Q: What does DD-PBE0 on HSE06 geometries give for a pair made of a Mg substitutional on Hf and a Ta substitutional on Hf in HfZrO4 (Pc) (polar orthorhombic phase, Hf and Zr in alternate (001) planes, charge 0, spin 1/2, about C1 symmetry, nucleus: Hf with 7 O at 2.02 to 2.27 Å, 2.27 Å from the atom with the most spin)?
A: The net spin on the atom (in its Voronoi cell) is -0.011 electrons.

Task: estimate the PBEsol result for the band of the antisymmetric N-H stretch of weakly hydrogen-bonded NH2 bonded to Si (3 modes per cell) at the reacting site before the step N-H* + RuCp2 → N-Ru(C5H5)* + CpH on β-Si3N4(0001) with NH2 and NH coverages of 6.0 and 6.0 nm⁻² (lateral cell size 1.5 nm²) (remark: not checked against measurements; rough, from few k-points).
Answer: infrared intensity (per cell, summed over both in-plane directions) 110 km/mol

Task: estimate the r2SCAN+rVV10//rev-vdW-DF2 result for solid Mo(C9H14N2)(CO)5 (C9H14N2 has SMILES C=CCN1[C-]=[N+](CC=C)CC1) (molecular crystal, space group P21/c, 4 formula units per primitive cell, hypothetical packing copied from the W analogue) (remark: the same calculation in rev-vdW-DF2 missed its lab check on differences between like compounds; melting and decomposition are ignored).
Answer: log10 of the vapor pressure in Pa (25 °C) -4.4, log10 of the vapor pressure in Pa (50 °C) -2.6, log10 of the vapor pressure in Pa (100 °C) 0.3, log10 of the vapor pressure in Pa (150 °C) 2.5 and sublimation temperature at a vapor pressure of 1 Torr 414 K

Task: estimate the PBEsol result for P42/nmc-phase Hf0.5Zr0.5O2 with 1.56% O-site vacancies left uncompensated (epitaxially strained to the (001) plane of the polar phase at 0% biaxial strain, in its own lowest-energy orientation, single Hf16Zr16O63 SQS) (remark: the same calculation in r2SCAN+rVV10 missed its lab check).
Answer: energy relative to the polar Pca21 film 55.0 meV per formula unit

Task: estimate the DD-PBE0 on HSE06 geometries result for a pair made of a P substitutional on C and a Sc substitutional on Si in 4H-SiC (4H polytype, charge +1, spin 1/2, on the quasi-cubic site of C and the quasi-cubic site of Si, about Cs symmetry, nucleus: Sc with 4 C at 2.07 to 2.37 Å and 1 P at 2.43 Å, part of the defect, 2.14 Å from the atom with the most spin).
Answer: net spin on the atom (in its Voronoi cell) 0.092 electrons

Q: What does PBEsol give for a 6-atom Mg cluster on hydroxylated α-Al2O3(0001), with 15.3 bridging OH per nm² (lowest form found, unreacted with the surface) (remark: the same calculation in r2SCAN+rVV10 missed its lab check)?
A: The binding energy per atom against isolated adatoms (positive if bound) is 0.38 eV, the energy to detach one atom as an isolated adatom is 0.10 eV, the energy per atom relative to the bulk metal is 0.92 eV, the binding energy per atom against free atoms (positive if bound) is 0.80 eV, the energy to split into adsorbed clusters of 4 and 2 atoms is 0.52 eV and the energy to split into adsorbed clusters of 3 and 3 atoms is 0.41 eV.

Task: estimate the ωB97M-V//ωB97X-D3(BJ) result for the reactant complex of the gas-phase addition MoOCl4 + SiH3N(CH3)2 → Mo(N(CH3)2)(SiH3O)Cl4 (S = 0) (remark: not checked against measurements).
Answer: enthalpy at 298 K relative to the separated reactants -33.8 kJ/mol

Q: What does TASK on r2SCAN geometries give for Si3Ge (P-4m2) doped with carbon to 3.8×10²⁰ cm⁻³ (1.04% of the silicon sites) (ordered alloy, periodic array of neutral dopants, site next to 4 Si, undoped r2SCAN lattice, site symmetry -42m, no SOC) (remark: not checked against measurements; another form is close in energy, and other methods may prefer it)?
A: The band velocity relative to the undoped band's (corrected for the array's band folding, conduction band, at the level that one electron per dopant would reach) is 1.02, the spectral weight kept by the unfolded band (conduction band, at the level that one electron per dopant would reach) is 96 %, the share of the band on C (conduction band, at the level that one electron per dopant would reach) is 0.1 % and the share of the band on the replaced atom before doping (conduction band, at the level that one electron per dopant would reach) is 0.3 %.